DFT results

compound; space group; system; functional; ρ0 × λ (∥ c) [10⁻¹⁶ Ω m²]
tetragonal TaNb2Au3; P4/mmm; -; r2SCAN; 15.15
tetragonal Zn2Sc2Zr; I4/mmm; -; PBEsol; 20.29
tetragonal ZnCo3Al2; P4/mmm; -; r2SCAN; 20.93
hexagonal HfTiB4; P6/mmm; -; PBEsol; 30.81
tetragonal CaMgCu; P4/nmm; -; r2SCAN; 18.18
tetragonal NbTiGe; I4/mmm; on the lattice of NbNiGe; r2SCAN; 14.40
tetragonal Ta3Mo2; I4/mmm; -; PBEsol; 9.113
Cu3Te2; P-3m1; -; r2SCAN; 23.15